DFT results

At the PET-OMat-S (machine-learned potential) level, ZnCd3N (Pm-3m) (remark: without LO-TO splitting) shows a highest-frequency Γ mode without LO–TO splitting of 335 cm-1.
According to MACE-MPA-0 (machine-learned potential), EuZrO2S (P4/mmm) (remark: without LO-TO splitting) has a highest-frequency Γ mode without LO–TO splitting of 448 cm-1.
At the DFT (LDA) level, SnTiSr2O6 (I4/m) (remark: without LO-TO splitting) shows a highest-frequency Γ mode without LO–TO splitting of 808 cm-1.
According to rigid-ion Morse (force field), Zr3GeO8 (Cm) (remark: without LO-TO splitting) has a highest-frequency Γ mode without LO–TO splitting of 980 cm-1.
At the DFT-PBEsol level, Sn2Mo (P6_222) (under biaxial strain of +1.6% in the (0001) plane, other dimensions fixed) (remark: without LO-TO splitting) shows a highest-frequency Γ mode without LO–TO splitting of 205 cm-1.
At the DFT (LDA) level, Ru3NiSi8 (Pm-3m) (remark: without LO-TO splitting) shows a highest-frequency Γ mode without LO–TO splitting of 378 cm-1.
At the DFT-PBEsol level, a two-dimensional crystal of MoWSe4 (remark: without LO-TO splitting) shows a highest-frequency Γ mode without LO–TO splitting of 343 cm-1.
According to GFN1-xTB (tight binding), V3Ti4N7 (C2/m) (remark: without LO-TO splitting) has a highest-frequency Γ mode without LO–TO splitting of 493 cm-1.